{"compound": "Mg4GeSi", "space_group": "P4/mmm", "method": "r²SCAN", "vibrational free energy at 50 K [meV/atom]": 40, "vibrational free energy at 100 K [meV/atom]": 38, "vibrational free energy at 200 K [meV/atom]": 24, "vibrational free energy at 298 K [meV/atom]": 1, "vibrational free energy at 600 K [meV/atom]": -112, "vibrational free energy at 1000 K [meV/atom]": -320}
{"compound": "LaCuTe2", "space_group": "P2/m", "method": "r²SCAN+rVV10", "vibrational free energy at 50 K [meV/atom]": 18, "vibrational free energy at 100 K [meV/atom]": 12, "vibrational free energy at 200 K [meV/atom]": -17, "vibrational free energy at 298 K [meV/atom]": -57, "vibrational free energy at 600 K [meV/atom]": -225, "vibrational free energy at 1000 K [meV/atom]": -507}
{"compound": "Ba2La2ZnW2O12", "space_group": "R-3", "method": "r²SCAN", "vibrational free energy at 50 K [meV/atom]": 57, "vibrational free energy at 100 K [meV/atom]": 55, "vibrational free energy at 200 K [meV/atom]": 42, "vibrational free energy at 298 K [meV/atom]": 21, "vibrational free energy at 600 K [meV/atom]": -81, "vibrational free energy at 1000 K [meV/atom]": -273}
{"compound": "Cu2ZnSnSe2S2", "space_group": "Fmm2", "method": "r²SCAN", "vibrational free energy at 50 K [meV/atom]": 31, "vibrational free energy at 100 K [meV/atom]": 26, "vibrational free energy at 200 K [meV/atom]": 5, "vibrational free energy at 298 K [meV/atom]": -26, "vibrational free energy at 600 K [meV/atom]": -165, "vibrational free energy at 1000 K [meV/atom]": -408}
{"compound": "InWO2", "space_group": "C2/m", "method": "r²SCAN+U", "vibrational free energy at 50 K [meV/atom]": 49, "vibrational free energy at 100 K [meV/atom]": 45, "vibrational free energy at 200 K [meV/atom]": 29, "vibrational free energy at 298 K [meV/atom]": 5, "vibrational free energy at 600 K [meV/atom]": -110, "vibrational free energy at 1000 K [meV/atom]": -319}
{"compound": "LaCo2B2", "space_group": "I4/mmm", "method": "r²SCAN", "vibrational free energy at 50 K [meV/atom]": 62, "vibrational free energy at 100 K [meV/atom]": 60, "vibrational free energy at 200 K [meV/atom]": 50, "vibrational free energy at 298 K [meV/atom]": 32, "vibrational free energy at 600 K [meV/atom]": -61, "vibrational free energy at 1000 K [meV/atom]": -239}
{"compound": "AgAlSe2", "space_group": "P42/m", "method": "r²SCAN+rVV10", "vibrational free energy at 50 K [meV/atom]": 29, "vibrational free energy at 100 K [meV/atom]": 22, "vibrational free energy at 200 K [meV/atom]": -4, "vibrational free energy at 298 K [meV/atom]": -41, "vibrational free energy at 600 K [meV/atom]": -195, "vibrational free energy at 1000 K [meV/atom]": -459}
{"compound": "K4HgP2", "space_group": "R-3m", "method": "r²SCAN+rVV10", "vibrational free energy at 50 K [meV/atom]": 22, "vibrational free energy at 100 K [meV/atom]": 15, "vibrational free energy at 200 K [meV/atom]": -12, "vibrational free energy at 298 K [meV/atom]": -51, "vibrational free energy at 600 K [meV/atom]": -213, "vibrational free energy at 1000 K [meV/atom]": -489}
{"compound": "SrRh2B2", "space_group": "Fddd", "method": "r²SCAN", "vibrational free energy at 50 K [meV/atom]": 55, "vibrational free energy at 100 K [meV/atom]": 53, "vibrational free energy at 200 K [meV/atom]": 40, "vibrational free energy at 298 K [meV/atom]": 20, "vibrational free energy at 600 K [meV/atom]": -82, "vibrational free energy at 1000 K [meV/atom]": -273}
{"compound": "Cu2HgGeSeS3", "space_group": "Cm", "method": "r²SCAN", "vibrational free energy at 50 K [meV/atom]": 32, "vibrational free energy at 100 K [meV/atom]": 27, "vibrational free energy at 200 K [meV/atom]": 5, "vibrational free energy at 298 K [meV/atom]": -26, "vibrational free energy at 600 K [meV/atom]": -166, "vibrational free energy at 1000 K [meV/atom]": -411}
{"compound": "Er3GaS6", "space_group": "Cmc21", "method": "r²SCAN", "vibrational free energy at 50 K [meV/atom]": 36, "vibrational free energy at 100 K [meV/atom]": 33, "vibrational free energy at 200 K [meV/atom]": 16, "vibrational free energy at 298 K [meV/atom]": -12, "vibrational free energy at 600 K [meV/atom]": -137, "vibrational free energy at 1000 K [meV/atom]": -362}
{"compound": "LiCaAs", "space_group": "Pnma", "method": "r²SCAN", "vibrational free energy at 50 K [meV/atom]": 40, "vibrational free energy at 100 K [meV/atom]": 37, "vibrational free energy at 200 K [meV/atom]": 22, "vibrational free energy at 298 K [meV/atom]": -3, "vibrational free energy at 600 K [meV/atom]": -121, "vibrational free energy at 1000 K [meV/atom]": -335}
{"compound": "Na4ScSbO6", "space_group": "C2", "method": "r²SCAN", "vibrational free energy at 50 K [meV/atom]": 61, "vibrational free energy at 100 K [meV/atom]": 60, "vibrational free energy at 200 K [meV/atom]": 52, "vibrational free energy at 298 K [meV/atom]": 36, "vibrational free energy at 600 K [meV/atom]": -50, "vibrational free energy at 1000 K [meV/atom]": -221}
{"compound": "Gd5V2O12", "space_group": "C2", "method": "r²SCAN+U", "vibrational free energy at 50 K [meV/atom]": 62, "vibrational free energy at 100 K [meV/atom]": 60, "vibrational free energy at 200 K [meV/atom]": 51, "vibrational free energy at 298 K [meV/atom]": 33, "vibrational free energy at 600 K [meV/atom]": -57, "vibrational free energy at 1000 K [meV/atom]": -232}
{"compound": "MnGa2WO8", "space_group": "Cmmm", "method": "r²SCAN+U", "vibrational free energy at 50 K [meV/atom]": 74, "vibrational free energy at 100 K [meV/atom]": 73, "vibrational free energy at 200 K [meV/atom]": 66, "vibrational free energy at 298 K [meV/atom]": 52, "vibrational free energy at 600 K [meV/atom]": -25, "vibrational free energy at 1000 K [meV/atom]": -182}
{"compound": "Al3O4F", "space_group": "Cc", "method": "r²SCAN", "vibrational free energy at 50 K [meV/atom]": 89, "vibrational free energy at 100 K [meV/atom]": 88, "vibrational free energy at 200 K [meV/atom]": 85, "vibrational free energy at 298 K [meV/atom]": 76, "vibrational free energy at 600 K [meV/atom]": 17, "vibrational free energy at 1000 K [meV/atom]": -115}
{"compound": "ZnSnSbP", "space_group": "I212121", "method": "r²SCAN+rVV10", "vibrational free energy at 50 K [meV/atom]": 31, "vibrational free energy at 100 K [meV/atom]": 26, "vibrational free energy at 200 K [meV/atom]": 4, "vibrational free energy at 298 K [meV/atom]": -27, "vibrational free energy at 600 K [meV/atom]": -168, "vibrational free energy at 1000 K [meV/atom]": -413}
{"compound": "NdZn5", "space_group": "P6/mmm", "method": "r²SCAN", "vibrational free energy at 50 K [meV/atom]": 24, "vibrational free energy at 100 K [meV/atom]": 19, "vibrational free energy at 200 K [meV/atom]": -5, "vibrational free energy at 298 K [meV/atom]": -40, "vibrational free energy at 600 K [meV/atom]": -190, "vibrational free energy at 1000 K [meV/atom]": -450}
{"compound": "Na3BS3", "space_group": "C2/c", "method": "r²SCAN", "vibrational free energy at 50 K [meV/atom]": 45, "vibrational free energy at 100 K [meV/atom]": 41, "vibrational free energy at 200 K [meV/atom]": 24, "vibrational free energy at 298 K [meV/atom]": -3, "vibrational free energy at 600 K [meV/atom]": -124, "vibrational free energy at 1000 K [meV/atom]": -344}
{"compound": "CoVO3", "space_group": "P-1", "method": "r²SCAN+U", "vibrational free energy at 50 K [meV/atom]": 69, "vibrational free energy at 100 K [meV/atom]": 68, "vibrational free energy at 200 K [meV/atom]": 61, "vibrational free energy at 298 K [meV/atom]": 47, "vibrational free energy at 600 K [meV/atom]": -32, "vibrational free energy at 1000 K [meV/atom]": -193}
{"compound": "SrZnSbF", "space_group": "P4/nmm", "method": "r²SCAN", "vibrational free energy at 50 K [meV/atom]": 26, "vibrational free energy at 100 K [meV/atom]": 21, "vibrational free energy at 200 K [meV/atom]": -2, "vibrational free energy at 298 K [meV/atom]": -37, "vibrational free energy at 600 K [meV/atom]": -185, "vibrational free energy at 1000 K [meV/atom]": -442}
{"compound": "Sr6HoSc(BO3)6", "space_group": "R-3", "method": "r²SCAN", "vibrational free energy at 50 K [meV/atom]": 87, "vibrational free energy at 100 K [meV/atom]": 85, "vibrational free energy at 200 K [meV/atom]": 76, "vibrational free energy at 298 K [meV/atom]": 59, "vibrational free energy at 600 K [meV/atom]": -24, "vibrational free energy at 1000 K [meV/atom]": -185}
{"compound": "BaMgO2", "space_group": "P3121", "method": "r²SCAN", "vibrational free energy at 50 K [meV/atom]": 55, "vibrational free energy at 100 K [meV/atom]": 52, "vibrational free energy at 200 K [meV/atom]": 39, "vibrational free energy at 298 K [meV/atom]": 18, "vibrational free energy at 600 K [meV/atom]": -85, "vibrational free energy at 1000 K [meV/atom]": -278}
{"compound": "RbCu3S2", "space_group": "C2/m", "method": "r²SCAN", "vibrational free energy at 50 K [meV/atom]": 26, "vibrational free energy at 100 K [meV/atom]": 20, "vibrational free energy at 200 K [meV/atom]": -4, "vibrational free energy at 298 K [meV/atom]": -40, "vibrational free energy at 600 K [meV/atom]": -191, "vibrational free energy at 1000 K [meV/atom]": -452}
{"compound": "scheelite-type LuVO4", "space_group": "I41/a", "method": "r²SCAN", "vibrational free energy at 50 K [meV/atom]": 72, "vibrational free energy at 100 K [meV/atom]": 70, "vibrational free energy at 200 K [meV/atom]": 62, "vibrational free energy at 298 K [meV/atom]": 46, "vibrational free energy at 600 K [meV/atom]": -39, "vibrational free energy at 1000 K [meV/atom]": -204}
{"compound": "MgZn2As2", "space_group": "P-3m1", "method": "r²SCAN", "vibrational free energy at 50 K [meV/atom]": 26, "vibrational free energy at 100 K [meV/atom]": 22, "vibrational free energy at 200 K [meV/atom]": 0.0, "vibrational free energy at 298 K [meV/atom]": -32, "vibrational free energy at 600 K [meV/atom]": -176, "vibrational free energy at 1000 K [meV/atom]": -427}
{"compound": "Zr3Ni20B6", "space_group": "Fm-3m", "method": "r²SCAN", "vibrational free energy at 50 K [meV/atom]": 49, "vibrational free energy at 100 K [meV/atom]": 47, "vibrational free energy at 200 K [meV/atom]": 36, "vibrational free energy at 298 K [meV/atom]": 15, "vibrational free energy at 600 K [meV/atom]": -87, "vibrational free energy at 1000 K [meV/atom]": -280}
{"compound": "LiRhS2", "space_group": "P-3m1", "method": "r²SCAN", "vibrational free energy at 50 K [meV/atom]": 46, "vibrational free energy at 100 K [meV/atom]": 44, "vibrational free energy at 200 K [meV/atom]": 33, "vibrational free energy at 298 K [meV/atom]": 13, "vibrational free energy at 600 K [meV/atom]": -89, "vibrational free energy at 1000 K [meV/atom]": -284}
{"compound": "MgMnTi2O6", "space_group": "R3", "method": "r²SCAN+U", "vibrational free energy at 50 K [meV/atom]": 71, "vibrational free energy at 100 K [meV/atom]": 70, "vibrational free energy at 200 K [meV/atom]": 64, "vibrational free energy at 298 K [meV/atom]": 50, "vibrational free energy at 600 K [meV/atom]": -26, "vibrational free energy at 1000 K [meV/atom]": -182}
{"compound": "FeNi8", "space_group": "I4/mmm", "method": "r²SCAN", "vibrational free energy at 50 K [meV/atom]": 40, "vibrational free energy at 100 K [meV/atom]": 38, "vibrational free energy at 200 K [meV/atom]": 26, "vibrational free energy at 298 K [meV/atom]": 3, "vibrational free energy at 600 K [meV/atom]": -108, "vibrational free energy at 1000 K [meV/atom]": -313}
{"compound": "AgCuPO4", "space_group": "I-4", "method": "r²SCAN", "vibrational free energy at 50 K [meV/atom]": 75, "vibrational free energy at 100 K [meV/atom]": 73, "vibrational free energy at 200 K [meV/atom]": 60, "vibrational free energy at 298 K [meV/atom]": 41, "vibrational free energy at 600 K [meV/atom]": -53, "vibrational free energy at 1000 K [meV/atom]": -230}
{"compound": "kesterite Ag2ZnSnTe4", "method": "r²SCAN+rVV10", "vibrational free energy at 50 K [meV/atom]": 18, "vibrational free energy at 100 K [meV/atom]": 10, "vibrational free energy at 200 K [meV/atom]": -21, "vibrational free energy at 298 K [meV/atom]": -64, "vibrational free energy at 600 K [meV/atom]": -239, "vibrational free energy at 1000 K [meV/atom]": -531}